Compound & Case & Method & Remark & Result \\
\hline
a-SiO$_2$ on monolayer MoS$_2$ & Mo atom (bonded to 5 S at 2.36 to 2.37 Å; 2.4 Å from the defect's centre; 2.9 Å into the monolayer MoS2 from the other interface) at an S vacancy (charge +1; spin moment 1 μB; 1.5 Å into the monolayer MoS2 from the interface) in a stack & r2SCAN ΔSCF on HSE06+D3(BJ) geometries & atoms' shifts narrowly missed their lab check; one small model of the interface; the mean of any spin-split line; includes a wider rearrangement of the stack; atoms move off their sites; includes a move of the unpaired electrons, which photoemission may not show & core-level Mo 3d binding-energy shift (relative to the same atom without the defect) 0.29 eV \\
gas-phase formation of RuO(CH$_3$O)F$_3$ and HF from RuOF$_4$ and CH$_3$OH by protonolysis & - & ωB97X-D3(BJ) & - & Ru-O distance (new bond in the first product) 1.83 Å; Ru-O Mayer bond order (new bond in the first product) 1.01; Hirshfeld charge on the Ru in the first product 0.95 e; H-F distance (new bond in the second product) 0.93 Å; H-F Mayer bond order (new bond in the second product) 0.97 \\